Relaxed structures from a DFT study of Ga on Si's site at the C core of the 30° Shockley partial in SiC (F-43m)

They can include metastable forms and reference structures, such as a clean host or a free molecule. Learned potentials proposed many of the starting structures, and made any amorphous part.

The defect in the dipole's cell (C288GaSi287, charge -1), relaxed in r2SCAN:
576
Lattice="16.4965 -15.1155 0.7512 15.6266 15.1155 -0.6638 0 0 12.3218" pbc="T T T"
C 9.607 7.231 -0.273
Si 20.335 5.342 -0.166
C 20.307 7.208 -0.171
Si 11.404 7.853 -0.189
Si 22.076 7.866 -0.224
C 11.422 9.748 -0.168
C 16.851 2.194 -0.055
Si 13.272 2.826 -0.092
Si 18.615 2.828 -0.08
C 13.223 4.712 -0.142
C 18.567 4.707 -0.123
Si 15.003 5.337 -0.121
C 14.984 7.223 -0.132
Si 16.765 7.85 -0.127
C 16.765 9.736 -0.103
Si 13.219 10.37 -0.107
Si 18.546 10.359 -0.122
C 18.568 12.247 -0.071
Si 11.668 0.304 0.04
Si 16.934 0.31 0.031
C 13.268 12.261 -0.037
Si 15.069 12.897 -0.018
C 9.98 -0.35 0.114
Si 9.981 -2.25 0.231
Si 20.633 -2.187 0.179
C 22.52 -5.332 0.318
C 24.322 -2.76 0.334
Ga 8.255 -4.845 0.356
Si 24.315 -4.68 0.388
C 8.283 -2.915 0.364
C 6.352 -5.426 0.464
Si 4.712 -2.236 0.548
Si 26.15 -2.173 0.653
C 4.732 -0.334 0.657
Si 3.048 0.318 0.744
C 31.683 -0.322 0.844
Si 29.93 0.317 0.896
C 3.235 2.212 0.914
C 26.304 -0.286 0.954
Si 5.056 2.824 0.975
Si 26.524 2.896 1.136
C 5.097 4.718 1.058
C 26.547 4.763 1.168
Si 6.903 5.321 1.189
Si 8.708 7.874 1.241
C 7.357 -0.477 1.267
C 8.785 2.152 1.317
C 24.752 2.347 1.256
C 10.524 4.704 1.328
Si 22.996 5.395 1.287
C 22.983 7.257 1.296
Si 10.564 2.811 1.383
Si 21.272 2.848 1.401
C 15.901 4.709 1.427
C 21.236 4.727 1.366
Si 12.313 5.334 1.381
Si 17.676 5.338 1.416
C 12.303 7.226 1.365
C 17.652 7.221 1.409
Si 19.429 7.85 1.379
Si 14.091 7.851 1.406
C 14.103 9.741 1.433
C 19.41 9.73 1.411
Si 15.891 10.368 1.449
C 23.088 -0.309 1.491
C 14.18 2.195 1.473
C 19.516 2.204 1.465
Si 15.95 2.824 1.473
C 15.933 12.259 1.51
Si 17.723 12.893 1.497
C 12.526 -0.325 1.619
C 17.845 -0.318 1.583
Si 8.998 0.271 1.567
Si 14.278 0.308 1.582
Si 19.6 0.321 1.551
Si 24.728 0.53 1.592
C 14.402 -12.903 1.692
Si 16.186 -12.272 1.672
C 16.232 -10.382 1.731
Si 18.018 -9.754 1.742
Si 16.22 -4.72 1.738
C 16.175 -2.834 1.688
Si 12.606 -2.214 1.706
Si 17.942 -2.203 1.684
Si 12.69 -9.735 1.779
C 12.692 -7.857 1.797
C 18.033 -7.864 1.765
Si 14.463 -7.231 1.765
Si 19.82 -7.237 1.8
C 14.45 -5.348 1.752
C 19.812 -5.346 1.781
Si 10.883 -4.743 1.829
Si 21.598 -4.711 1.829
C 10.86 -2.854 1.782
C 21.557 -2.822 1.764
Si 7.367 -2.297 1.831
Si 23.334 -2.157 1.785
C 23.415 -7.883 1.919
Si 9.142 -7.237 1.91
C 9.175 -5.409 2.002
C 25.22 -5.329 1.964
Si 5.563 -4.772 2.004
C 5.591 -2.892 2.038
Si 27.026 -4.726 2.112
Si 5.796 0.279 2.112
C 27.066 -2.834 2.188
Si 28.885 -2.216 2.263
C 2.189 -0.326 2.278
Si 0.443 0.314 2.327
C 29.031 -0.323 2.415
Si 27.298 0.324 2.504
C 5.984 2.161 2.506
C 27.38 2.223 2.645
Si 25.665 5.381 2.736
Si 7.814 2.745 2.779
Si 23.891 2.949 2.826
C 7.812 4.667 2.766
C 23.878 4.798 2.816
Si 9.605 5.321 2.841
C 9.607 7.23 2.808
Si 22.097 7.872 2.849
C 22.164 2.224 2.942
C 13.218 4.706 2.939
Si 20.344 5.352 2.913
C 14.984 7.223 2.949
C 20.322 7.23 2.909
Si 11.402 7.854 2.892
C 11.419 9.751 2.914
Si 22.224 0.333 3.041
C 11.482 2.184 2.966
C 16.856 2.198 3.025
Si 13.264 2.818 2.991
Si 18.619 2.832 3
C 18.574 4.715 2.956
Si 15.001 5.335 2.96
Si 16.767 7.851 2.953
C 16.769 9.74 2.981
Si 13.215 10.371 2.975
Si 18.552 10.365 2.96
C 13.259 12.263 3.047
C 18.599 12.259 3.009
C 15.193 -0.32 3.128
C 20.487 -0.31 3.119
Si 11.582 0.299 3.131
Si 16.944 0.312 3.109
Si 15.059 12.896 3.064
C 17.059 -12.905 3.201
Si 18.856 -12.275 3.213
C 13.516 -2.841 3.246
C 18.855 -2.832 3.249
Si 15.272 -2.206 3.216
C 9.79 -0.343 3.214
Si 13.53 -12.266 3.252
C 13.569 -10.377 3.303
C 18.906 -10.383 3.283
Si 20.701 -9.761 3.339
Si 15.347 -9.749 3.28
C 15.357 -7.862 3.301
Si 17.136 -7.234 3.301
C 11.807 -5.359 3.35
C 17.124 -5.347 3.287
Si 13.559 -4.725 3.298
Si 18.902 -4.719 3.304
Si 9.942 -2.225 3.309
Si 20.629 -2.193 3.264
C 10.04 -7.883 3.419
C 20.721 -7.863 3.355
Si 11.803 -7.236 3.352
Si 22.516 -7.238 3.431
C 22.522 -5.328 3.398
C 24.331 -2.749 3.41
C 6.454 -5.372 3.535
Si 8.23 -4.745 3.455
Si 24.318 -4.676 3.467
C 8.179 -2.817 3.453
Si 4.772 -2.245 3.619
Si 26.18 -2.185 3.73
C 4.946 -0.347 3.714
Si 3.148 0.302 3.807
C 31.655 -0.323 3.93
C 26.421 -0.319 4.047
Si 29.908 0.317 3.987
Si 24.775 0.527 3.956
C 3.259 2.199 3.988
Si 5.072 2.811 4.048
C 5.103 4.711 4.132
Si 26.54 2.898 4.223
C 24.782 2.34 4.343
C 26.556 4.762 4.253
Si 6.905 5.319 4.266
Si 8.707 7.874 4.321
C 8.749 2.127 4.416
C 10.516 4.693 4.411
C 21.234 4.73 4.446
Si 22.995 5.394 4.373
C 12.3 7.222 4.445
C 22.983 7.257 4.376
C 19.512 2.206 4.546
Si 10.55 2.794 4.47
Si 21.268 2.849 4.484
C 15.903 4.71 4.507
Si 12.309 5.328 4.462
Si 17.678 5.339 4.496
C 17.656 7.222 4.489
Si 14.09 7.849 4.486
Si 19.433 7.85 4.46
C 14.102 9.74 4.512
C 19.425 9.729 4.485
Si 15.89 10.368 4.528
C 23.198 -0.273 4.597
Si 14.282 0.307 4.644
Si 19.589 0.322 4.641
C 14.182 2.194 4.55
Si 15.952 2.825 4.552
C 15.934 12.259 4.584
Si 17.724 12.894 4.568
C 12.532 -0.329 4.666
C 17.838 -0.317 4.668
C 14.395 -12.903 4.774
Si 16.18 -12.271 4.753
C 16.23 -10.381 4.811
Si 18.016 -9.751 4.823
C 18.034 -7.861 4.845
Si 14.468 -7.231 4.848
C 14.457 -5.348 4.838
Si 16.224 -4.719 4.822
C 10.857 -2.86 4.835
C 16.175 -2.834 4.771
C 21.574 -2.808 4.844
Si 12.608 -2.216 4.772
Si 17.94 -2.202 4.767
Si 8.928 0.257 4.821
Si 12.696 -9.736 4.862
C 12.698 -7.858 4.881
Si 19.821 -7.234 4.881
C 19.817 -5.34 4.861
Si 10.89 -4.743 4.882
Si 21.605 -4.703 4.909
Si 23.364 -2.139 4.873
C 23.415 -7.885 4.998
Si 9.141 -7.25 4.958
C 9.127 -5.385 4.969
C 25.218 -5.329 5.045
Si 5.576 -4.77 5.099
Si 7.339 -2.3 5.098
Si 27.023 -4.727 5.198
C 5.576 -2.9 5.15
C 27.061 -2.834 5.282
C 2.201 -0.323 5.322
Si 28.878 -2.211 5.351
Si 0.451 0.314 5.383
Si 5.72 0.288 5.366
C 29.007 -0.317 5.518
Si 27.252 0.334 5.604
C 5.955 2.179 5.603
C 7.339 -0.49 5.682
C 27.38 2.224 5.732
C 7.806 4.673 5.848
Si 25.66 5.386 5.811
Si 7.796 2.757 5.871
Si 23.897 2.908 5.894
C 23.882 4.778 5.891
Si 9.603 5.322 5.922
C 9.606 7.23 5.888
Si 22.095 7.862 5.934
C 11.498 2.185 6.044
C 22.161 2.226 6.017
C 13.222 4.71 6.019
C 18.572 4.714 6.037
Si 15.003 5.337 6.04
Si 20.342 5.349 5.995
C 14.985 7.223 6.029
C 20.322 7.226 5.99
Si 11.403 7.853 5.972
Si 16.767 7.85 6.033
C 11.421 9.748 5.993
Si 18.55 10.361 6.039
Si 22.259 0.345 6.104
C 16.853 2.197 6.106
Si 13.271 2.823 6.069
Si 18.617 2.832 6.081
C 16.769 9.736 6.058
Si 13.217 10.37 6.054
C 18.568 12.247 6.09
C 13.268 12.261 6.124
Si 15.068 12.897 6.143
C 15.175 -0.32 6.211
C 20.504 -0.303 6.183
Si 11.666 0.297 6.201
Si 16.935 0.311 6.192
C 17.063 -12.905 6.275
Si 13.529 -12.268 6.337
Si 18.86 -12.276 6.287
C 13.503 -2.837 6.326
C 18.859 -2.829 6.328
Si 15.265 -2.206 6.297
Si 20.633 -2.186 6.34
C 9.974 -0.364 6.275
C 13.571 -10.38 6.385
C 18.907 -10.384 6.358
Si 15.348 -9.75 6.362
Si 20.703 -9.766 6.415
C 15.361 -7.863 6.382
C 20.722 -7.867 6.434
Si 11.801 -7.233 6.43
Si 17.138 -7.234 6.382
C 11.784 -5.354 6.421
C 17.129 -5.346 6.368
Si 13.551 -4.723 6.374
Si 18.906 -4.717 6.384
Si 9.988 -2.257 6.389
C 10.028 -7.859 6.49
Si 22.515 -7.241 6.511
C 22.52 -5.332 6.479
Si 8.257 -4.818 6.525
Si 24.315 -4.68 6.549
C 8.272 -2.995 6.521
C 24.322 -2.76 6.495
C 6.462 -5.39 6.616
Si 4.709 -2.236 6.709
Si 26.15 -2.174 6.814
C 4.735 -0.337 6.819
Si 3.049 0.317 6.905
C 31.683 -0.322 7.005
C 26.304 -0.287 7.116
Si 29.93 0.317 7.057
C 3.236 2.211 7.075
Si 5.059 2.819 7.136
C 5.098 4.715 7.219
Si 26.526 2.891 7.296
C 26.55 4.756 7.327
C 7.368 -0.503 7.42
C 24.753 2.346 7.417
Si 6.903 5.319 7.35
Si 22.997 5.391 7.449
Si 8.707 7.873 7.402
C 8.784 2.145 7.478
Si 10.564 2.808 7.545
C 10.524 4.702 7.489
C 21.236 4.729 7.526
Si 12.312 5.333 7.542
C 12.302 7.225 7.526
C 22.985 7.256 7.457
Si 19.434 7.852 7.542
C 14.18 2.195 7.633
C 19.516 2.205 7.626
Si 15.951 2.825 7.634
Si 21.273 2.848 7.563
C 15.902 4.71 7.588
Si 17.678 5.34 7.578
C 17.656 7.223 7.569
Si 14.091 7.851 7.566
C 14.102 9.741 7.592
C 19.428 9.731 7.561
Si 15.889 10.368 7.607
C 17.846 -0.317 7.744
C 23.088 -0.31 7.652
Si 9.001 0.265 7.732
Si 14.278 0.308 7.743
Si 19.6 0.322 7.712
C 15.932 12.259 7.67
Si 17.722 12.894 7.658
Si 16.186 -12.273 7.833
C 16.176 -2.834 7.849
Si 17.943 -2.202 7.845
C 12.525 -0.326 7.78
Si 24.728 0.529 7.753
C 14.403 -12.904 7.854
C 16.233 -10.383 7.892
Si 18.018 -9.755 7.904
Si 12.693 -9.739 7.939
C 18.034 -7.864 7.926
Si 14.468 -7.232 7.925
C 14.456 -5.348 7.91
C 19.813 -5.346 7.942
Si 16.224 -4.719 7.898
C 10.857 -2.854 7.941
C 21.558 -2.822 7.925
Si 12.608 -2.213 7.867
Si 23.334 -2.157 7.946
C 12.697 -7.86 7.955
Si 19.82 -7.237 7.961
Si 10.89 -4.739 7.974
Si 21.598 -4.711 7.99
Si 7.362 -2.308 8.005
C 23.415 -7.884 8.08
Si 9.141 -7.248 8.056
C 9.128 -5.382 8.053
C 25.219 -5.33 8.125
Si 5.579 -4.765 8.176
C 5.589 -2.892 8.199
Si 27.025 -4.727 8.273
C 27.066 -2.834 8.349
Si 5.797 0.271 8.276
Si 28.885 -2.217 8.424
C 2.188 -0.325 8.438
Si 0.443 0.314 8.488
C 29.031 -0.323 8.576
Si 27.298 0.323 8.665
C 5.988 2.155 8.666
C 27.38 2.222 8.807
Si 7.816 2.744 8.942
C 7.812 4.666 8.927
Si 25.666 5.38 8.888
Si 23.891 2.95 8.987
C 23.878 4.798 8.977
Si 9.606 5.32 9.002
C 9.607 7.229 8.969
Si 22.098 7.873 9.019
C 11.482 2.184 9.127
C 22.164 2.224 9.102
C 13.218 4.707 9.1
C 18.574 4.715 9.117
Si 15.001 5.335 9.12
Si 20.344 5.352 9.076
C 14.984 7.223 9.109
C 20.323 7.231 9.07
Si 11.402 7.854 9.053
Si 16.767 7.852 9.113
C 16.768 9.74 9.134
C 11.419 9.751 9.074
Si 13.215 10.371 9.136
Si 18.551 10.366 9.117
Si 22.224 0.334 9.202
C 16.856 2.198 9.185
Si 13.264 2.818 9.152
Si 18.619 2.833 9.161
C 13.259 12.263 9.208
C 18.599 12.259 9.168
Si 15.059 12.897 9.225
C 15.193 -0.32 9.288
C 20.487 -0.31 9.28
Si 11.582 0.3 9.295
Si 16.945 0.312 9.27
C 17.059 -12.904 9.362
Si 13.53 -12.266 9.414
Si 18.856 -12.275 9.374
C 18.906 -10.383 9.444
Si 15.347 -9.749 9.442
C 17.123 -5.347 9.449
Si 13.559 -4.725 9.449
C 13.515 -2.84 9.405
C 18.855 -2.832 9.41
Si 15.271 -2.206 9.377
Si 20.629 -2.193 9.425
C 9.791 -0.342 9.377
C 13.569 -10.377 9.464
Si 20.701 -9.762 9.499
C 15.357 -7.862 9.463
C 20.721 -7.864 9.516
Si 11.804 -7.236 9.507
Si 17.136 -7.234 9.463
C 11.807 -5.359 9.49
Si 18.902 -4.719 9.465
Si 9.943 -2.224 9.478
C 10.041 -7.884 9.56
Si 22.516 -7.238 9.592
C 22.522 -5.328 9.559
Si 8.232 -4.746 9.606
Si 24.318 -4.677 9.628
C 8.181 -2.818 9.612
C 24.331 -2.749 9.571
C 6.456 -5.372 9.699
Si 4.772 -2.245 9.789
Si 26.18 -2.185 9.892
C 4.944 -0.347 9.875
Si 3.147 0.302 9.967
C 31.655 -0.323 10.091
Si 29.908 0.318 10.148
Si 24.775 0.528 10.118
C 3.259 2.199 10.148
C 26.42 -0.319 10.208
Si 5.072 2.812 10.208
C 5.103 4.712 10.291
Si 26.538 2.903 10.384
C 26.552 4.768 10.412
Si 6.905 5.319 10.427
C 24.782 2.341 10.504
Si 22.994 5.399 10.536
C 22.983 7.26 10.539
Si 8.707 7.874 10.482
C 8.751 2.132 10.576
Si 10.551 2.797 10.632
Si 21.268 2.849 10.645
C 10.517 4.695 10.572
C 21.234 4.728 10.607
Si 12.31 5.329 10.623
C 12.301 7.222 10.606
C 17.652 7.22 10.649
Si 14.091 7.849 10.646
Si 19.429 7.849 10.624
C 19.407 9.728 10.636
C 14.183 2.195 10.711
C 19.512 2.205 10.707
Si 15.952 2.824 10.713
C 15.902 4.709 10.668
Si 17.676 5.338 10.658
C 14.103 9.74 10.672
Si 15.891 10.368 10.687
C 15.935 12.258 10.744
Si 17.725 12.894 10.73
C 12.534 -0.327 10.827
C 17.837 -0.318 10.829
C 23.198 -0.273 10.758
Si 14.282 0.308 10.805
Si 19.589 0.321 10.802
C 14.395 -12.903 10.935
Si 16.18 -12.271 10.914
C 16.173 -2.834 10.932
Si 12.606 -2.216 10.934
Si 17.939 -2.203 10.927
C 16.23 -10.381 10.973
Si 18.016 -9.751 10.984
Si 12.693 -9.732 11.022
C 12.694 -7.855 11.04
C 18.033 -7.86 11.006
Si 14.464 -7.23 11.008
Si 19.821 -7.234 11.042
C 9.183 -5.418 11.017
C 14.449 -5.347 10.997
C 19.816 -5.34 11.023
Si 10.891 -4.746 11.028
Si 16.219 -4.72 10.982
C 10.859 -2.858 10.996
C 21.574 -2.808 11.005
Si 23.363 -2.139 11.034
Si 8.927 0.263 10.987
Si 9.145 -7.243 11.106
Si 21.604 -4.703 11.071
C 23.416 -7.884 11.158
C 25.218 -5.329 11.206
Si 5.563 -4.776 11.275
C 5.579 -2.9 11.313
Si 7.345 -2.289 11.274
Si 27.023 -4.727 11.359
C 27.061 -2.835 11.443
Si 28.878 -2.21 11.512
C 2.2 -0.323 11.482
Si 0.451 0.314 11.544
Si 5.716 0.298 11.529
C 29.006 -0.316 11.679
C 7.334 -0.465 11.837
Si 27.251 0.336 11.765
C 5.95 2.188 11.765
C 27.379 2.228 11.893
Si 7.795 2.76 12.032
C 7.806 4.676 12.009
Si 25.656 5.396 11.973
Si 23.896 2.911 12.055
C 23.881 4.779 12.052
Si 9.603 5.323 12.083
C 11.502 2.191 12.205
C 22.161 2.226 12.178
C 20.503 -0.303 12.344
Si 22.258 0.345 12.265
C 17.062 -12.905 12.436
Si 18.86 -12.276 12.448
C 15.175 -0.32 12.372
Si 13.528 -12.265 12.498
C 13.569 -10.377 12.546
C 18.907 -10.384 12.519
Si 15.346 -9.749 12.523
C 15.357 -7.862 12.543
Si 17.136 -7.234 12.543
C 17.125 -5.346 12.529
Si 13.541 -4.722 12.536
Si 18.903 -4.717 12.545
C 13.503 -2.836 12.487
C 18.858 -2.83 12.488
Si 15.263 -2.206 12.458
Si 20.703 -9.766 12.576
C 20.722 -7.867 12.594
Si 11.793 -7.227 12.591
C 11.777 -5.35 12.584
C 10.023 -7.851 12.652
Si 22.516 -7.24 12.671
